Compound & Space group & System & Theory & Remark & Result \\
\hline
Pb4Sn2Mg2Te3S5 & #1 & - & r2SCAN & - & mh* (harmonic average over directions) 0.351 m_0; energy of mixing ΔE_mix (reference states: Pb2SnMgTe4 and Pb2SnMgS4, both in space group C2/m) 44.68 meV atom⁻¹ \\
RbInBr2 & #15 & - & optPBE-vdW & doubtful: it relaxed to a cell whose proportions differ from the given one's by over 8% & mh* (harmonic average over directions) 0.542 m_0 \\
K5LiAs2 & R-3m & - & HSE06 & doubtful & mh* (harmonic average over directions) 5.258 m_0 \\
ScAsSe & Pnma & - & TASK & - & mh* (harmonic average over directions) 0.340 m_0 \\
Sc3BiS6 & #11 & - & r2SCAN+rVV10 & - & mh* (harmonic average over directions) 0.740 m_0 \\
Al3Ga2N3As2 & #5 & - & PBEsol & doubtful & mh* (harmonic average over directions) 2.368 m_0 \\
Rb2Bi2O5 & #1 & - & AM05 & doubtful: the cells may differ in a second way, such as a distortion that only some of them made, so their differences needn't come from the stated change & mh* (harmonic average over directions) 3.849 m_0 \\
Pb6S2TeSe3 & #8 & - & HISS & doubtful & mh* (harmonic average over directions) 0.139 m_0 \\
Bi2OSF2 & #26 & - & PBEsol & - & mh* (harmonic average over directions) 1.240 m_0 \\
Mo2S3Te & C2/m & - & r2SCAN+D3(BJ)-ATM & - & mh* (harmonic average over directions) 1.040 m_0 \\
Cu2C2N2TeS & #6 & - & r2SCAN+SOC & - & mh* (harmonic average over directions) 0.493 m_0 \\
Ti2Ru3BiAs & Cm & - & r2SCAN & - & mh* (harmonic average over directions) 0.522 m_0 \\
kermesite (Sb2OS2) & P-1 & sheet, 2 layers & r2SCAN & - & mh* (harmonic average over directions) 1.787 m_0 \\
Cs2KNaAu2As2 & #6 & - & PBEsol & - & mh* (harmonic average over directions) 1.345 m_0 \\
CsRbMgI4 & I4mm & - & r2SCAN & doubtful: two programs disagree under PBEsol & mh* (harmonic average over directions) 1.174 m_0; Poisson's ratio νH in the Hill approximation 0.320; speed of sound (shear waves, polycrystal) 1.176 km s⁻¹; Debye temperature from elastic constants 109.9 K \\
YSc2H3I6 & Cm & - & HSE06+D3(BJ) & - & mh* (harmonic average over directions) 1.117 m_0; GH 22.02 GPa; E_VRH 54.45 GPa; energy of mixing ΔE_mix (reference states: ScHI2 and YHI2, both in space group R3m) 8.033 meV atom⁻¹; Poisson's ratio νH in the Hill approximation 0.236 \\